## gas-phase dissociative ionization e⁻ + MeNHNH2 → NHMe + NH2⁺ + 2 e⁻, parent molecule: methylhydrazine
r2SCAN-D4//ωB97X-D3(BJ) results
thermochemical onset at 0 K: 13.45 eV